Calculated properties

At the r²SCAN level, the 12 O atoms (those within 4 Å of the defect) at an O vacancy (charge +2; the missing O was bonded to 4 In; nearest metals In at 1.8 Å, In at 2.3 Å, In at 2.7 Å, In at 2.7 Å and In at 3.4 Å) in amorphous In-Zn-O with In:Zn = 1:1 (remark: not checked against measurements; a learned potential made the glass; the structure isn't a minimum in HSE06; includes a lasting rearrangement of the glass; without the cell's charged background, about 0.2 eV higher per unit of positive charge) shows a mean O 1s ΔBE (initial state, same atoms, defective minus defect-free) of -0.12 eV.

According to RPBE on r²SCAN geometries, silicon diffusing by the vacancy mechanism in trigonal tungsten semicarbide (W2C) (No. 162) (on the W sublattice, in a pair with one W vacancy) (remark: not checked against measurements; activation energies built on it missed their lab check) has a migration energy along [001] of 2.71 eV, an upper limit on the migration energy for diffusion in all three dimensions of 2.87 eV and a highest saddle-point energy for solute jumps, relative to the most stable solute–vacancy pair of 2.71 eV.

At the r²SCAN level, a Ga vacancy near the interface of amorphous HfO2 on amorphous InGa3Zn2O8 (z = 3.0 Å into amorphous InGa3Zn2O8, with z = 0 at interface 1) (remark: one site in one model; a metastable level in HSE06; the glass itself may hold the carrier; the defect moves or rebonds away from this site; includes a wider rearrangement of the stack; the same calculation in HSE06 missed its lab check) shows a defect level (+2/+1) above E_V of a-InGa3Zn2O8 of 0.38 eV.

According to r²SCAN+rVV10, wurtzite GaN doped with 4.17% B on the cation sites ((0001) film, 0% biaxial strain, one Ga46B2N48 SQS) has a mean Born effective charge of gallium at right angles to the c axis of 2.63 e, an average cc component of the Born effective charge tensor of Ga of 2.76 e, a mean Born effective charge of boron at right angles to the c axis of 2.40 e, an average cc component of the Born effective charge tensor of B of 2.41 e, a mean Born effective charge of nitrogen at right angles to the c axis of -2.62 e and an average cc component of the Born effective charge tensor of N of -2.75 e.

At the r²SCAN level, O vacancy close to the Al0.25Ga0.75N(0001)/Al2O3 interface (depth 3.2 Å in a-Al2O3 from interface 2 with the N face (000-1) of Al0.25Ga0.75N, site with 3 Al neighbours) (remark: one site in one model; the same calculation in HSE06 missed its lab check) shows an energy of the +1/0 transition level relative to the valence-band edge of Al0.25Ga0.75N of 2.89 eV.

According to B2GP-PLYP-D3(BJ)//ωB97X-D3(BJ), the gas-phase dissociative electron attachment e⁻ + GeCl3(OtBu) → GeCl2(OtBu) + Cl⁻ (remark: not checked against measurements) has a thermodynamic energy threshold E_thr at 0 K of 0.34 eV.

According to r²SCAN+rVV10, the reaction NH3(g) + H* → NH2* + H2(g) (exchange with a surface group; the molecule's H atom bonds to the surface group's H atom, and the rest of the molecule stays on the surface) at a surface Ga atom on H-precovered GaN(0001) (0.75 ML H coverage, 1.05 nm² surface cell) (remark: not checked against measurements) has an adsorption energy before reaction, E(adsorbed) − E(separated) of -2.00 eV, a reaction energy from separated reactants to separated products of -0.45 eV, a reaction energy to the adsorbed product state, referenced to the separated reactants, before desorption of -0.67 eV and an E_des (product) of 0.22 eV.

At the r²SCAN-D4/SMD//B3LYP-D4 with no outer waters and a literature proton hydration energy level, the aqueous protolysis reaction [Co(NH3)5(H2O)]³⁺ ⇄ [Co(NH3)5(OH)]²⁺ + H⁺ (remark: the same calculation in ωB97M-V/SMD missed its lab check; the method's mean absolute error on like measurements is 4.0 log units) shows an ionisation constant pKa at 25 °C of 2.4.

According to ωB97M-V/SMD//B3LYP-D4, the third intermediate in the aqueous cleavage of the Si-H bond of Si(SiH3)(NH2)(OH)-H (a cluster model of silicon with nitrogen) by F⁻ (3 further explicit waters, etchant at 1 mol/L, associative path; at this point: adduct) has a Si-H Wiberg bond order (bond to the leaving group) of 0.76, an IAO partial charge of the central Si of 1.31 e, an IAO partial charge of the leaving hydrogen atom of -0.31 e and a Wiberg bond order (WBO) of the new silicon–fluorine bond of 0.44.

At the PBE0-D3(BJ)//ωB97X-D3(BJ) level, the gas-phase dissociative electron attachment e⁻ + SiHFI2 → SiHFI⁻ + I (remark: not checked against measurements) shows a thermodynamic energy threshold E_thr at 0 K of 0.87 eV.

According to dielectric-dependent range-separated hybrid r²SCAN, Mo_W defect in a free-standing 2H-WSe2 monolayer (remark: a charge is only barely stable) has a lowest-energy charge state for a mid-gap Fermi level of 0.00 e, an upper limit of the stable charge-state range of 0.00 e and a lowest stable charge state of -1 e.

At the LDA on r²SCAN+rVV10 geometries level, a freestanding (101)-oriented HfO2 thin film 8 cation layers thick, cut from the ferroelectric orthorhombic Pca2_1 phase (c as the polar axis, 3 surface oxygen exchanged one-for-one for NH on each side per 36 Å² cell) (remark: not checked against measurements; it may have no barrier to the lower form; sensitive to the arrangement of H; only metastable) shows a vacuum level step across the film (positive-polarization side minus negative-polarization side) of -1.64 eV.

At the r²SCAN on r²SCAN+rVV10 geometries level, Si(Hf) substitutional point defect at the 180° domain wall with (110) wall plane in FE orthorhombic Pca2_1 Hf0.5Zr0.5O2 (with the tetragonal pattern reversed and the polar layers in register, cations ordered in planes that alternate along c, charge 0, defect at (0, 0, 0) of the non-polar parent's cell, one defect per 74 Å² of wall) (remark: not checked against measurements) shows an absolute value of the defect energy difference between the two domains of 0.000 eV.

According to scalar-relativistic ωB97M-V, an isolated pair of neutral Ne and Fe atoms (lowest electronic state found, head-on collision, by centre-of-mass energy) (remark: not checked against measurements) has a classical turning point at 1 eV of 1.936 Å, a classical turning point at 3 eV of 1.602 Å, a classical turning point at 10 eV of 1.327 Å, a classical turning point at 30 eV of 1.086 Å, a classical turning point at 100 eV of 0.818 Å and a classical turning point at 300 eV of 0.590 Å.

According to rev-vdW-DF2, EtCp adsorbed on Ni/Si-terminated NiSi(010) (axes b < a < c) has a net QTAIM charge on the adsorbate of -1.74 e, a Δφ on adsorption at 1.16 nm² per adsorbate of -0.72 eV and a highest-frequency harmonic mode of the adsorbate of 3083 1/cm.

According to r²SCAN+rVV10, a Cl atom (bonded to 3 Ru of the surface) of reacted TiCl4 (split into Cl3Ti (on O and Ru) and Cl (on Ru)) on Ru(0001)-(2×2) with 0.25 ML of O in hcp sites (areal coverage of 0.99 per square nanometer) (remark: other products may be lower) has a d_min(Cl_ads–Ru_surf) of 2.48 Å, a distance from Cl to the farthest surface Ru atom bonded to it of 2.49 Å and a height above the topmost non-hydrogen atom of the adsorbate-free surface of 0.7 Å.

According to r²SCAN, a Ga atom (bonded to 5 O; 3.43 Å from the defect) at an O vacancy (charge +2; the missing O was bonded to 3 In and 1 Zn; nearest metals In at 2.4 Å, In at 2.4 Å, In at 2.5 Å, Zn at 2.5 Å and Zn at 3.2 Å) in amorphous In-Ga-Zn-O (In:Ga:Zn = 4:1:1) (remark: such values missed their lab check; a learned potential made the glass; the sign means little, as η is near 1) has a gallium-71 quadrupolar coupling C_Q of -12.2 MHz and a η_Q of 0.96.

According to r²SCAN+rVV10, a C atom (bonded to O and 2 C) of intact adsorbed acetone on (2×2) phase of fcc-site O on Ir(111) at 1/4 ML coverage (areal coverage of 0.98 per square nanometer) has an interatomic distance between bonded C and O atoms of 1.24 Å, a minimum C–C bond length of 1.48 Å, a longest C-C bond distance of 1.49 Å and a height above the topmost non-hydrogen atom of the adsorbate-free surface of 2.0 Å.

At the B2GP-PLYP-D3(BJ)//ωB97X-D3(BJ) level, the reaction ZnBr(g) → Zn(g) + Br(g) (remark: not checked against measurements) shows a bond strength (BDE, 0 K) of 1.63 eV.

According to ωB97M-V/SMD//B3LYP-D4 with 12 explicit outer waters, the aqueous protolysis reaction [Fe(NH3)2(H2O)4]³⁺ ⇄ [Fe(NH3)2(OH)(H2O)3]²⁺ + H⁺ (remark: this method missed its lab check; the method's mean absolute error on like measurements is 1.6 log units) has an ionisation constant pKa at 25 °C of 3.4 and a Δ_rG° at 25 °C of 19.2 kJ/mol.

According to r²SCAN+rVV10, the reaction O-H* + Ru(EtCp)2 → O-Ru(EtCp)* + EtCpH (Ru(EtCp)2 = bis(ethylcyclopentadienyl)ruthenium) at a full inhibitor layer of bis(dimethylamino)dimethylsilane (bound by SiMe2(NMe2)2 + H* → SiC4H12N* + C2H7N; 1.8 per nm²), less one molecule per cell, on amorphous Al2O3 surface with an OH density of 7.2 nm⁻² (slab cell with a surface area of 1.11 nm²) (remark: an unconfirmed saddle; one patch of a glass that a learned potential made; the slab has a lower form) has a Bader charge of the reacting O atom at the transition state of -1.65 e, a Bader charge of the reacting H atom at the transition state of 0.17 e, a Bader charge of the reacting Ru atom at the transition state of 0.78 e and a Bader charge of the reacting C atom at the transition state of -0.07 e.

According to HSE06 on r²SCAN geometries, an In atom (bonded to 5 O; 3.84 Å from the defect) at an O vacancy (charge +2; the missing O was bonded to 1 In and 3 Ga; nearest metals In at 2.0 Å, Ga at 2.3 Å, Ga at 2.5 Å, Ga at 2.6 Å and Ga at 2.9 Å) in amorphous In-Ga-O with In:Ga = 1:1 (remark: such values missed their lab check, which had only other elements; a learned potential made the glass) has a ¹¹⁵In NMR quadrupolar coupling parameter C_Q of 279 MHz.

At the B2GP-PLYP-D3(BJ)//ωB97X-D3(BJ) level, the gas-phase dissociative ionization e⁻ + BCl(NEt2) → B(NEt2) + Cl⁺ + 2 e⁻ (remark: not checked against measurements) shows a thermodynamic energy threshold E_thr at 0 K of 16.68 eV.

At the RPBE on r²SCAN geometries level, shear displacement of 1/2[110] across the (001) slip plane in cubic copper (Cu) (No. 225) (remark: not checked against measurements) shows a γ_usf with in-plane atomic positions held fixed and relaxation along the plane normal of 690 mJ/m².

At the transition-state theory on HSE06-D3(BJ)//r²SCAN+rVV10 level, the reaction O-H* + Si(nPr)(OMe)3 → O-Si(nPr)(OMe)2* + MeOH (Si(nPr)(OMe)3 = trimethoxy(propyl)silane) on amorphous MoO3 with 4.1 OH per nm² (a model of molybdenum's native oxide) (1.46 nm² cell, gas at 10 Pa) (remark: r2SCAN+rVV10 missed its lab check on sticking probabilities; a lower path may exist; one patch of a glass that a learned potential made) shows a log10(net TOF / s⁻¹) at 150 °C, without competing reactions of -3.3, a log10(net TOF / s⁻¹) at 250 °C, without competing reactions of -3.4, a log10(net TOF / s⁻¹) at 350 °C, without competing reactions of -3.4 and a log10(net TOF / s⁻¹) at 450 °C, without competing reactions of -3.5.

According to RPBE on r²SCAN geometries, an extra Au atom in amorphous Ti42C17N41 (relaxed from the largest voids, mean over sites) (remark: not checked against measurements; a learned potential made the glass) has a solution energy referenced to bulk Au of 1.48 eV.

According to LDA on r²SCAN geometries, shear displacement of 1/2[1-10] across the (110) slip plane in cubic platinum dialuminide (PtAl2) (No. 225) (interplanar spacing 2.09 Å at the slip plane) (remark: not checked against measurements) has an unstable stacking fault energy γ_usf with in-plane relaxation also allowed of 887 mJ/m².

At the r²SCAN level, a suspended (10-10)-oriented film, 1.12 nm in thickness, of hexagonal molybdenum phosphide (MoP) (No. 187) (asymmetric slab of 8 atomic layers, ordered H adlayer of 9.7 atoms/nm² on the P-terminated top surface, T = 300 K, transport along [0001]) (remark: not checked against measurements) shows a ballistic conductance per unit width for a Fermi level shift of -0.2 eV of 9.30 G₀/nm, a ballistic conductance per unit width for a Fermi level shift of -0.1 eV of 6.97 G₀/nm, a ballistic conductance per unit width for a Fermi level shift of +0.1 eV of 6.91 G₀/nm and a ballistic conductance per unit width for a Fermi level shift of +0.2 eV of 7.74 G₀/nm.

At the ωB97M-V//ωB97X-D3(BJ) level, the gas-phase electron-impact dissociative ionization HfCl4(PH3) + e⁻ → PH3⁺ + HfCl4 + 2e⁻ (remark: not checked against measurements) shows a thermodynamic energy threshold E_thr at 0 K of 10.22 eV.

According to PBE0-D3(BJ)/SMD//B3LYP-D4, the aqueous cleavage of the Si-N bond of Si(NH2)2(OH)-NH2 (a cluster model of silicon nitride) by HF with H3O⁺ (3 further explicit waters, etchant at 1 mol/L, its parts already together, an alternative to the lowest path found, associative path) (remark: this method missed its lab check; ωB97M-V's Si-N barriers are far below those from measured etch rates) has a ΔG‡(25 °C, largest rise from reactants or any earlier minimum) of 63.7 kJ/mol.

According to r²SCAN, an O atom (bonded to 1 In, 1 Ga and 1 Zn at 1.88 to 2.07 Å) in amorphous In-Ga-Zn-O (In:Ga:Zn = 2:2:1) (pristine, quenched model 3) (remark: such values missed their lab check; a learned potential made the glass) has an electric quadrupole coupling constant C_Q of the O-17 nucleus of 5.68 MHz and a η_Q of 0.63.

At the HSE level, an O vacancy holding one H in amorphous In-Ga oxide (In:Ga = 3:1) (mean over 3 sites with 4 In around the site) (remark: a learned potential made the glass; not checked against measurements; leaves out levels buried in the valence band; some of its traps are shallow in r2SCAN, and may ionise in a larger cell) shows a filled Kohn-Sham defect level relative to the conduction band minimum, charge -1 of -0.36 eV.